Simulation summary

We ran ωB97M-V//r2SCAN+rVV10 on the reaction OH* + Si(nBu)(OH)3 → C4H11O3Si* + H2O (Si(nBu)(OH)3 = butyltrihydroxysilane) on methylated amorphous SiO2 (a model of SiOCH), with 2.8 Si-CH3 and 1.4 OH per nm² (1.45 nm² cell) (remark: not checked against measurements; one patch of a glass that a learned potential made; the slab may have a lower form) and found that its final-state energy with products adsorbed, relative to reactants at infinite separation is -0.98 eV, its ΔEr for non-interacting reactants going to non-interacting products is -0.69 eV and its desorption energy of the gaseous by-product is 0.29 eV.
We ran rev-vdW-DF2 on CH bound to the silicon-terminated (10-11) face of hexagonal-phase MoSi2 and found that its adsorbate net charge from Bader charge analysis is -1.75 e, its ΔWF on adsorption, 1.07 nm² per adsorbate is -0.14 eV and its upper end of the adsorbate's harmonic vibrational spectrum is 3032 cm⁻¹.
We ran r2SCAN-D4//ωB97X-D3(BJ) on the gas-phase ligand exchange Mo(CH2CHCH2)Cp(CO)2 + AlCl3 → Mo(CH2CHCH2)Cl(CO)2 + AlCpCl2 (remark: not checked against measurements) and found that its molar reaction enthalpy ΔrH at T = 298 K is 152.3 kJ mol⁻¹.
When silicon at an interstitial site (Si_i) in anatase (TiO2) is calculated with r2SCAN, the nearest-neighbour Si–O distance, charge state +4 is 1.68 Å.
When a Zn atom (bonded to 4 O at 1.94 to 2.06 Å) in amorphous indium gallium zinc oxide with an atomic ratio of In:Ga:Zn = 2:1:2 (quenched, defect-free, sample ID 3) is calculated with HSE06 on r2SCAN geometries (remark: such values missed their lab check; a learned potential made the glass), the QCC C_Q for Zn-67 is 21.0 MHz.
When the reaction 34 TiAl(s) + Ti(C6H6)2(g) → 17 TiAl2(s) + 6 TiH2(s) + 12 TiC(s) is calculated with r2SCAN+rVV10//rev-vdW-DF2 (remark: this method missed its lab check, putting depositions too far uphill), the reaction energy (electronic) is -28.77 eV, the free energy of reaction, ΔGr, at 200 °C and a partial pressure of 1 bar for each gas is -27.59 eV, the free energy of reaction, ΔGr, at 300 °C and a partial pressure of 1 bar for each gas is -27.11 eV and the free energy of reaction, ΔGr, at 400 °C and a partial pressure of 1 bar for each gas is -26.65 eV.
When an O atom (bonded to 3 In and 1 Ga; 3.72 Å from the defect) at an O vacancy holding two H (charge +2; as one H on metal and a hydroxyl; the missing O was bonded to 2 In and 2 Zn; nearest metals In at 2.0 Å, Zn at 2.2 Å, In at 2.4 Å, Zn at 2.7 Å and Zn at 3.1 Å) in amorphous In-Ga-Zn oxide (In:Ga:Zn = 3:1:1) is calculated with r2SCAN (remark: such values missed their lab check; a learned potential made the glass), the electric quadrupole coupling constant C_Q of the O-17 nucleus is -1.60 MHz and the η (EFG) is 0.80.
We ran HSE06 on r2SCAN geometries on an In atom (bonded to 5 O; 2.83 Å from the defect) at interstitial H (charge +1; as a hydroxyl; nearest metals Zn at 2.4 Å, In at 2.6 Å, Ga at 2.6 Å, In at 2.7 Å and In at 2.8 Å) in amorphous indium gallium zinc oxide with an atomic ratio of In:Ga:Zn = 10:1:1 (remark: such values missed their lab check, which had only other elements; a learned potential made the glass) and found that its ¹¹⁵In NMR quadrupolar coupling parameter C_Q is 301 MHz.
We ran PBE0-D3(BJ) on gaseous ReF5 and found that its μ is 0.00 D, its HOMO eigenvalue is -8.24 eV, its calculated frontier orbital energy gap is 4.25 eV, its E_ZPE is 29.5 kJ mol⁻¹, its S°(298 K) is 361 J/(mol K) and its harmonic frequency of the mode with the highest IR intensity is 661 cm⁻¹.
When the reaction Al(Me-amd)(CH3)* → Al(CH3)* + Me-amd* on Rh(111) (Me-amd: N,N'-dimethylacetamidinate) is calculated with harmonic transition-state theory on RPBE//rev-vdW-DF2, the log10(k1/s⁻¹), forward step, T = 200 °C is 11.6, the log10(k1/s⁻¹), forward step, T = 300 °C is 12.0, the log10(k1/s⁻¹), forward step, T = 400 °C is 12.3 and the log10(k_rev/s⁻¹) at 300 °C, per site at unit coverages is 9.1.
We ran ωB97M-V//ωB97X-D3(BJ) on the gas-phase dissociation GaMe2Cl → GaMeCl + CH3 (remark: not checked against measurements) and found that its BDE(0 K) is 3.20 eV.
When one CO molecule in amorphous hydrogenated carbon (a-C:H) containing 36 at.% hydrogen (C96H54 model) is calculated with transition-state theory on r2SCAN on r2SCAN+rVV10 geometries (remark: not checked against measurements; the glass is a bond-switching model; for the intact gas, which may also react with the glass; uncertain by an order of magnitude or more; a real film may be far more permeable; in some cells a lower path may be missing), the dilute-gas permeability at 25 °C (log10 of the value in mol/(m s Pa), median of 5 cells) is -49.3, the dilute-gas permeability at 200 °C (log10 of the value in mol/(m s Pa), median of 5 cells) is -36.8 and the dilute-gas permeability at 400 °C (log10 of the value in mol/(m s Pa), median of 5 cells) is -30.4.